Relaxed structures from a DFT study of Ir(cyclo[CCHCHCHCH])(cod) adsorbed on Ir(100)

They can include metastable forms and reference structures, such as a clean host or a free molecule. Learned potentials proposed many of the starting structures, and made any amorphous part.

A slab (C13H16Ir126), relaxed in rev-vdW-DF2 with the first 75 atoms held:
155
Lattice="13.643 0 0 0 13.643 0 0 0 27.5" pbc="T T F"
Ir 0 0 6
Ir 2.729 0 6
Ir 5.457 0 6
Ir 8.186 0 6
Ir 10.914 0 6
Ir 0 2.729 6
Ir 2.729 2.729 6
Ir 5.457 2.729 6
Ir 8.186 2.729 6
Ir 10.914 2.729 6
Ir 0 5.457 6
Ir 2.729 5.457 6
Ir 5.457 5.457 6
Ir 8.186 5.457 6
Ir 10.914 5.457 6
Ir 0 8.186 6
Ir 2.729 8.186 6
Ir 5.457 8.186 6
Ir 8.186 8.186 6
Ir 10.914 8.186 6
Ir 0 10.914 6
Ir 2.729 10.914 6
Ir 5.457 10.914 6
Ir 8.186 10.914 6
Ir 10.914 10.914 6
Ir 1.364 1.364 7.929
Ir 4.093 1.364 7.929
Ir 6.822 1.364 7.929
Ir 9.55 1.364 7.929
Ir 12.279 1.364 7.929
Ir 1.364 4.093 7.929
Ir 4.093 4.093 7.929
Ir 6.822 4.093 7.929
Ir 9.55 4.093 7.929
Ir 12.279 4.093 7.929
Ir 1.364 6.822 7.929
Ir 4.093 6.822 7.929
Ir 6.822 6.822 7.929
Ir 9.55 6.822 7.929
Ir 12.279 6.822 7.929
Ir 1.364 9.55 7.929
Ir 4.093 9.55 7.929
Ir 6.822 9.55 7.929
Ir 9.55 9.55 7.929
Ir 12.279 9.55 7.929
Ir 1.364 12.279 7.929
Ir 4.093 12.279 7.929
Ir 6.822 12.279 7.929
Ir 9.55 12.279 7.929
Ir 12.279 12.279 7.929
Ir 0 0 9.859
Ir 2.729 0 9.859
Ir 5.457 0 9.859
Ir 8.186 0 9.859
Ir 10.914 0 9.859
Ir 0 2.729 9.859
Ir 2.729 2.729 9.859
Ir 5.457 2.729 9.859
Ir 8.186 2.729 9.859
Ir 10.914 2.729 9.859
Ir 0 5.457 9.859
Ir 2.729 5.457 9.859
Ir 5.457 5.457 9.859
Ir 8.186 5.457 9.859
Ir 10.914 5.457 9.859
Ir 0 8.186 9.859
Ir 2.729 8.186 9.859
Ir 5.457 8.186 9.859
Ir 8.186 8.186 9.859
Ir 10.914 8.186 9.859
Ir 0 10.914 9.859
Ir 2.729 10.914 9.859
Ir 5.457 10.914 9.859
Ir 8.186 10.914 9.859
Ir 10.914 10.914 9.859
Ir 1.364 1.367 11.805
Ir 4.077 1.373 11.793
Ir 6.834 1.369 11.786
Ir 9.54 1.374 11.843
Ir 12.274 1.37 11.8
Ir 1.36 4.095 11.807
Ir 4.096 4.095 11.818
Ir 6.825 4.083 11.832
Ir 9.542 4.084 11.832
Ir 12.276 4.099 11.806
Ir 1.359 6.824 11.806
Ir 4.092 6.82 11.806
Ir 6.824 6.815 11.803
Ir 9.552 6.818 11.81
Ir 12.276 6.821 11.807
Ir 6.827 9.542 11.805
Ir 9.556 9.547 11.807
Ir 12.281 9.546 11.808
Ir 1.378 9.563 11.841
Ir 4.09 9.554 11.834
Ir 4.062 12.247 11.802
Ir 1.371 12.27 11.829
Ir 6.83 12.265 11.8
Ir 9.544 12.292 11.825
Ir 12.274 12.277 11.802
Ir 2.695 0.042 13.647
Ir 5.483 0.009 13.571
Ir 10.947 0.002 13.631
Ir 13.633 0.007 13.624
Ir 2.709 2.739 13.624
Ir 10.939 2.732 13.637
Ir 13.638 2.731 13.629
Ir -0.001 5.46 13.63
Ir 2.728 5.452 13.627
Ir 5.456 5.477 13.635
Ir 8.182 5.476 13.636
Ir 10.915 5.457 13.632
Ir -0.001 8.186 13.632
Ir 2.727 8.151 13.63
Ir 5.459 8.182 13.628
Ir 8.186 8.179 13.628
Ir 10.916 8.185 13.63
Ir 8.192 10.882 13.623
Ir 10.912 10.913 13.629
Ir 13.614 10.917 13.629
Ir 5.444 2.704 13.668
Ir 8.172 2.743 13.725
Ir 5.476 10.913 13.652
Ir 8.207 13.595 13.725
Ir 2.73 10.959 13.784
H 2.591 9.944 15.405
C 5.881 0.33 15.567
C 5.852 1.843 15.63
Ir 4.322 12.533 15.609
C 7.271 2.313 15.723
C 7.313 13.585 15.736
C 8.122 1.132 15.813
H 4.745 9.889 16.146
C 2.846 10.894 16.075
H 0.948 13.29 16.14
H 9.139 1.162 16.2
H 7.606 12.631 16.18
H 5.094 2.332 16.257
H 7.507 3.217 16.29
H 0.728 11.011 16.378
H 2.855 1.007 16.546
C 4.151 10.659 16.658
C 1.646 11.377 16.871
C 2.91 13.609 16.892
C 1.572 12.913 16.973
C 4.043 13.238 17.671
H 4.775 0.381 17.869
H 1.67 10.907 17.868
H 1.053 13.213 17.903
C 4.466 10.792 18.129
H 5.561 10.709 18.229
H 4.041 9.932 18.682
C 3.996 12.129 18.713
H 2.973 12.045 19.111
H 4.635 12.406 19.564

A slab (C13H16Ir126), relaxed in rev-vdW-DF2 with the first 75 atoms held:
155
Lattice="13.643 0 0 0 13.643 0 0 0 27.5" pbc="T T F"
Ir 0 0 6
Ir 2.729 0 6
Ir 5.457 0 6
Ir 8.186 0 6
Ir 10.914 0 6
Ir 0 2.729 6
Ir 2.729 2.729 6
Ir 5.457 2.729 6
Ir 8.186 2.729 6
Ir 10.914 2.729 6
Ir 0 5.457 6
Ir 2.729 5.457 6
Ir 5.457 5.457 6
Ir 8.186 5.457 6
Ir 10.914 5.457 6
Ir 0 8.186 6
Ir 2.729 8.186 6
Ir 5.457 8.186 6
Ir 8.186 8.186 6
Ir 10.914 8.186 6
Ir 0 10.914 6
Ir 2.729 10.914 6
Ir 5.457 10.914 6
Ir 8.186 10.914 6
Ir 10.914 10.914 6
Ir 1.364 1.364 7.929
Ir 4.093 1.364 7.929
Ir 6.822 1.364 7.929
Ir 9.55 1.364 7.929
Ir 12.279 1.364 7.929
Ir 1.364 4.093 7.929
Ir 4.093 4.093 7.929
Ir 6.822 4.093 7.929
Ir 9.55 4.093 7.929
Ir 12.279 4.093 7.929
Ir 1.364 6.822 7.929
Ir 4.093 6.822 7.929
Ir 6.822 6.822 7.929
Ir 9.55 6.822 7.929
Ir 12.279 6.822 7.929
Ir 1.364 9.55 7.929
Ir 4.093 9.55 7.929
Ir 6.822 9.55 7.929
Ir 9.55 9.55 7.929
Ir 12.279 9.55 7.929
Ir 1.364 12.279 7.929
Ir 4.093 12.279 7.929
Ir 6.822 12.279 7.929
Ir 9.55 12.279 7.929
Ir 12.279 12.279 7.929
Ir 0 0 9.859
Ir 2.729 0 9.859
Ir 5.457 0 9.859
Ir 8.186 0 9.859
Ir 10.914 0 9.859
Ir 0 2.729 9.859
Ir 2.729 2.729 9.859
Ir 5.457 2.729 9.859
Ir 8.186 2.729 9.859
Ir 10.914 2.729 9.859
Ir 0 5.457 9.859
Ir 2.729 5.457 9.859
Ir 5.457 5.457 9.859
Ir 8.186 5.457 9.859
Ir 10.914 5.457 9.859
Ir 0 8.186 9.859
Ir 2.729 8.186 9.859
Ir 5.457 8.186 9.859
Ir 8.186 8.186 9.859
Ir 10.914 8.186 9.859
Ir 0 10.914 9.859
Ir 2.729 10.914 9.859
Ir 5.457 10.914 9.859
Ir 8.186 10.914 9.859
Ir 10.914 10.914 9.859
Ir 1.377 1.351 11.837
Ir 4.091 1.355 11.833
Ir 6.822 1.369 11.822
Ir 9.551 1.367 11.811
Ir 12.283 1.37 11.807
Ir 1.362 4.088 11.81
Ir 4.093 4.09 11.806
Ir 6.826 4.096 11.81
Ir 9.553 4.097 11.813
Ir 12.28 4.094 11.811
Ir 1.36 6.82 11.809
Ir 4.084 6.81 11.8
Ir 6.825 6.833 11.831
Ir 9.55 6.822 11.822
Ir 12.276 6.82 11.812
Ir 4.085 9.531 11.804
Ir 6.836 9.533 11.785
Ir 9.539 9.547 11.827
Ir 12.277 9.545 11.809
Ir 1.365 9.559 11.825
Ir 1.374 12.286 11.842
Ir 4.08 12.286 11.789
Ir 6.843 12.286 11.797
Ir 9.56 12.29 11.799
Ir 12.282 12.28 11.804
Ir 8.208 -0.001 13.627
Ir 10.919 0.002 13.629
Ir 13.618 0 13.637
Ir 0 2.728 13.632
Ir 2.735 2.748 13.637
Ir 8.188 2.733 13.633
Ir 10.915 2.73 13.63
Ir 5.461 2.751 13.635
Ir 0 5.457 13.63
Ir 2.727 5.45 13.629
Ir 5.456 5.458 13.627
Ir 8.187 5.457 13.635
Ir 10.914 5.458 13.633
Ir 2.727 8.153 13.624
Ir 10.914 8.186 13.635
Ir 13.639 8.184 13.632
Ir 5.44 10.928 13.572
Ir 10.91 10.918 13.624
Ir 13.611 10.913 13.633
Ir 2.735 0.015 13.735
Ir 5.455 8.181 13.662
Ir 8.163 8.213 13.69
Ir 2.714 10.866 13.705
Ir 8.196 10.921 13.656
Ir 5.481 13.626 13.67
Ir 6.66 9.747 15.575
C 5.054 11.24 15.562
C 5.148 12.749 15.636
C 3.602 10.922 15.707
C 3.762 13.284 15.737
C 2.851 12.158 15.796
H 6.053 7.127 16.191
H 3.248 10.002 16.177
H 9.288 10.24 16.175
H 1.839 12.224 16.191
H 5.943 13.211 16.234
H 3.56 0.574 16.268
H 8.398 6.925 16.563
C 6.537 7.912 16.785
C 8.466 9.94 16.833
H 7.757 11.957 16.753
H 4.617 8.77 17.111
C 7.542 10.966 17.172
C 7.885 7.519 17.338
C 5.676 8.888 17.353
H 9.818 8.461 17.582
C 8.758 8.729 17.705
H 7.746 6.846 18.206
H 5.933 11.763 18.31
C 6.687 10.968 18.416
C 5.973 9.623 18.651
H 8.627 9.003 18.764
H 5.028 9.802 19.185
H 6.575 8.974 19.306
H 7.302 11.243 19.293

A slab (C13H16Ir126), relaxed in rev-vdW-DF2 with the first 75 atoms held:
155
Lattice="13.643 0 0 0 13.643 0 0 0 27.5" pbc="T T F"
Ir 0 0 6
Ir 2.729 0 6
Ir 5.457 0 6
Ir 8.186 0 6
Ir 10.914 0 6
Ir 0 2.729 6
Ir 2.729 2.729 6
Ir 5.457 2.729 6
Ir 8.186 2.729 6
Ir 10.914 2.729 6
Ir 0 5.457 6
Ir 2.729 5.457 6
Ir 5.457 5.457 6
Ir 8.186 5.457 6
Ir 10.914 5.457 6
Ir 0 8.186 6
Ir 2.729 8.186 6
Ir 5.457 8.186 6
Ir 8.186 8.186 6
Ir 10.914 8.186 6
Ir 0 10.914 6
Ir 2.729 10.914 6
Ir 5.457 10.914 6
Ir 8.186 10.914 6
Ir 10.914 10.914 6
Ir 1.364 1.364 7.929
Ir 4.093 1.364 7.929
Ir 6.822 1.364 7.929
Ir 9.55 1.364 7.929
Ir 12.279 1.364 7.929
Ir 1.364 4.093 7.929
Ir 4.093 4.093 7.929
Ir 6.822 4.093 7.929
Ir 9.55 4.093 7.929
Ir 12.279 4.093 7.929
Ir 1.364 6.822 7.929
Ir 4.093 6.822 7.929
Ir 6.822 6.822 7.929
Ir 9.55 6.822 7.929
Ir 12.279 6.822 7.929
Ir 1.364 9.55 7.929
Ir 4.093 9.55 7.929
Ir 6.822 9.55 7.929
Ir 9.55 9.55 7.929
Ir 12.279 9.55 7.929
Ir 1.364 12.279 7.929
Ir 4.093 12.279 7.929
Ir 6.822 12.279 7.929
Ir 9.55 12.279 7.929
Ir 12.279 12.279 7.929
Ir 0 0 9.859
Ir 2.729 0 9.859
Ir 5.457 0 9.859
Ir 8.186 0 9.859
Ir 10.914 0 9.859
Ir 0 2.729 9.859
Ir 2.729 2.729 9.859
Ir 5.457 2.729 9.859
Ir 8.186 2.729 9.859
Ir 10.914 2.729 9.859
Ir 0 5.457 9.859
Ir 2.729 5.457 9.859
Ir 5.457 5.457 9.859
Ir 8.186 5.457 9.859
Ir 10.914 5.457 9.859
Ir 0 8.186 9.859
Ir 2.729 8.186 9.859
Ir 5.457 8.186 9.859
Ir 8.186 8.186 9.859
Ir 10.914 8.186 9.859
Ir 0 10.914 9.859
Ir 2.729 10.914 9.859
Ir 5.457 10.914 9.859
Ir 8.186 10.914 9.859
Ir 10.914 10.914 9.859
Ir 1.358 1.369 11.803
Ir 4.093 1.367 11.799
Ir 6.828 1.368 11.803
Ir 9.553 1.366 11.81
Ir 12.276 1.367 11.81
Ir 1.352 4.088 11.796
Ir 4.093 4.096 11.799
Ir 6.835 4.087 11.796
Ir 9.552 4.092 11.807
Ir 12.279 4.093 11.809
Ir 1.381 6.829 11.839
Ir 4.092 6.837 11.822
Ir 6.806 6.83 11.837
Ir 9.55 6.821 11.806
Ir 12.281 6.821 11.807
Ir 1.363 9.55 11.829
Ir 4.094 9.541 11.837
Ir 9.55 9.55 11.806
Ir 12.28 9.55 11.806
Ir 6.824 9.551 11.828
Ir 1.36 12.278 11.811
Ir 4.093 12.28 11.811
Ir 6.826 12.278 11.811
Ir 9.551 12.284 11.803
Ir 12.278 12.284 11.803
Ir 2.725 0.028 13.617
Ir 5.461 0.028 13.617
Ir 8.188 0.002 13.629
Ir 10.915 0 13.628
Ir 13.641 0.002 13.629
Ir -0.001 2.73 13.631
Ir 2.723 2.727 13.616
Ir 5.462 2.728 13.617
Ir 8.188 2.731 13.631
Ir 10.915 2.731 13.628
Ir 5.463 5.406 13.639
Ir 8.195 5.452 13.624
Ir 10.915 5.458 13.627
Ir 13.638 5.452 13.627
Ir 8.207 8.187 13.632
Ir 10.915 8.187 13.627
Ir 13.623 8.187 13.632
Ir 8.212 10.922 13.629
Ir 10.915 10.916 13.624
Ir 13.617 10.921 13.629
Ir 2.721 5.406 13.652
Ir 2.714 10.975 13.679
Ir 5.473 10.976 13.682
Ir 2.708 8.161 13.76
Ir 5.482 8.157 13.767
Ir 4.104 6.604 15.591
C 4.106 8.619 15.7
C 2.919 9.472 15.698
C 5.278 9.489 15.706
C 3.343 10.878 15.715
C 4.834 10.888 15.717
H 1.976 4.9 16.138
H 6.523 5.269 16.098
H 1.966 9.171 16.134
H 6.241 9.204 16.128
H 5.101 3.359 16.318
H 2.788 11.618 16.299
H 5.377 11.64 16.297
C 5.605 5.383 16.692
C 2.78 5.271 16.786
H 1.726 7.126 16.858
H 6.228 7.365 17.147
C 5.005 4.08 17.152
C 2.632 6.619 17.212
C 5.437 6.634 17.342
H 3.03 3.225 17.351
C 3.524 4.189 17.551
H 5.615 3.67 17.982
H 3.14 8.278 18.443
C 3.228 7.181 18.483
H 3.419 4.374 18.632
C 4.707 6.798 18.668
H 4.797 5.868 19.249
H 5.213 7.576 19.258
H 2.627 6.856 19.353

A slab (C13H16Ir126), relaxed in rev-vdW-DF2 with the first 75 atoms held:
155
Lattice="13.643 0 0 0 13.643 0 0 0 27.5" pbc="T T F"
Ir 0 0 6
Ir 2.729 0 6
Ir 5.457 0 6
Ir 8.186 0 6
Ir 10.914 0 6
Ir 0 2.729 6
Ir 2.729 2.729 6
Ir 5.457 2.729 6
Ir 8.186 2.729 6
Ir 10.914 2.729 6
Ir 0 5.457 6
Ir 2.729 5.457 6
Ir 5.457 5.457 6
Ir 8.186 5.457 6
Ir 10.914 5.457 6
Ir 0 8.186 6
Ir 2.729 8.186 6
Ir 5.457 8.186 6
Ir 8.186 8.186 6
Ir 10.914 8.186 6
Ir 0 10.914 6
Ir 2.729 10.914 6
Ir 5.457 10.914 6
Ir 8.186 10.914 6
Ir 10.914 10.914 6
Ir 1.364 1.364 7.929
Ir 4.093 1.364 7.929
Ir 6.822 1.364 7.929
Ir 9.55 1.364 7.929
Ir 12.279 1.364 7.929
Ir 1.364 4.093 7.929
Ir 4.093 4.093 7.929
Ir 6.822 4.093 7.929
Ir 9.55 4.093 7.929
Ir 12.279 4.093 7.929
Ir 1.364 6.822 7.929
Ir 4.093 6.822 7.929
Ir 6.822 6.822 7.929
Ir 9.55 6.822 7.929
Ir 12.279 6.822 7.929
Ir 1.364 9.55 7.929
Ir 4.093 9.55 7.929
Ir 6.822 9.55 7.929
Ir 9.55 9.55 7.929
Ir 12.279 9.55 7.929
Ir 1.364 12.279 7.929
Ir 4.093 12.279 7.929
Ir 6.822 12.279 7.929
Ir 9.55 12.279 7.929
Ir 12.279 12.279 7.929
Ir 0 0 9.859
Ir 2.729 0 9.859
Ir 5.457 0 9.859
Ir 8.186 0 9.859
Ir 10.914 0 9.859
Ir 0 2.729 9.859
Ir 2.729 2.729 9.859
Ir 5.457 2.729 9.859
Ir 8.186 2.729 9.859
Ir 10.914 2.729 9.859
Ir 0 5.457 9.859
Ir 2.729 5.457 9.859
Ir 5.457 5.457 9.859
Ir 8.186 5.457 9.859
Ir 10.914 5.457 9.859
Ir 0 8.186 9.859
Ir 2.729 8.186 9.859
Ir 5.457 8.186 9.859
Ir 8.186 8.186 9.859
Ir 10.914 8.186 9.859
Ir 0 10.914 9.859
Ir 2.729 10.914 9.859
Ir 5.457 10.914 9.859
Ir 8.186 10.914 9.859
Ir 10.914 10.914 9.859
Ir 1.378 1.371 11.825
Ir 4.104 1.374 11.843
Ir 6.814 1.372 11.831
Ir 9.547 1.363 11.81
Ir 12.276 1.359 11.807
Ir 1.351 4.084 11.801
Ir 4.098 4.08 11.786
Ir 6.812 4.089 11.831
Ir 9.544 4.091 11.803
Ir 12.27 4.087 11.804
Ir 4.102 6.838 11.793
Ir 6.824 6.818 11.818
Ir 9.548 6.823 11.806
Ir 12.283 6.824 11.834
Ir 1.332 6.853 11.803
Ir 1.356 9.544 11.828
Ir 12.292 9.536 11.841
Ir 4.096 9.55 11.805
Ir 6.824 9.554 11.806
Ir 9.552 9.555 11.806
Ir 1.363 12.283 11.802
Ir 4.098 12.284 11.8
Ir 6.828 12.281 11.806
Ir 9.549 12.281 11.806
Ir 12.275 12.276 11.808
Ir -0.001 0.003 13.629
Ir 8.186 -0.001 13.632
Ir 10.914 -0.001 13.63
Ir 8.204 2.732 13.636
Ir 10.907 2.728 13.628
Ir 13.61 2.722 13.622
Ir 2.737 5.431 13.571
Ir 8.205 5.458 13.635
Ir 10.91 5.455 13.628
Ir 2.771 8.219 13.647
Ir 5.467 8.205 13.625
Ir 8.181 8.187 13.627
Ir 10.88 8.188 13.63
Ir 0.004 10.944 13.629
Ir 2.736 10.924 13.624
Ir 5.46 10.919 13.629
Ir 8.189 10.915 13.63
Ir 10.915 10.916 13.632
Ir 2.73 13.61 13.631
Ir 5.461 13.618 13.637
Ir 2.679 2.706 13.727
Ir 5.471 2.744 13.723
Ir 13.641 5.439 13.652
Ir 5.431 5.469 13.669
Ir 0.045 8.185 13.786
H 12.682 8.336 15.407
C 3.055 5.031 15.567
C 4.569 5.051 15.628
Ir 1.617 6.591 15.611
C 2.659 3.602 15.74
C 5.03 3.628 15.719
C 3.843 2.785 15.813
H 12.613 6.183 16.147
C 13.631 8.075 16.078
H 2.398 9.955 16.143
H 3.867 1.768 16.2
H 1.701 3.315 16.177
H 5.93 3.388 16.294
H 5.061 5.803 16.259
H 0.12 10.192 16.379
H 3.744 8.039 16.551
C 13.386 6.772 16.66
C 2.703 7.991 16.896
C 0.479 9.272 16.873
C 2.016 9.335 16.976
C 2.322 6.861 17.674
H 3.103 6.123 17.873
H 0.008 9.252 17.87
H 2.32 9.852 17.906
C 13.516 6.453 18.13
H 13.427 5.36 18.23
C 1.213 6.916 18.715
H 12.659 6.884 18.683
H 1.135 7.939 19.112
H 1.485 6.276 19.567
